## bare θ-TaN(0001), ending in Ta, N atom (in C4H12NSi; bonded to 2 C and Si, and to Ta of the surface) of reacted SiMe3(NMe2) (split into C4H12NSi (on Ta), CH2 (on Ta) and H (on Ta)), adsorption density 1.12 nm⁻²
r2SCAN+rVV10 results
remark: the surface is metastable, as it has a lower form; other products may be lower
N-C bond length (min): 1.47 Å
distance from N to its farthest bonded C neighbor: 1.48 Å
N–Si bond length: 1.84 Å
N–Ta bond length to the surface: 2.34 Å
height relative to the topmost heavy atom of the surface before adsorption: 2.4 Å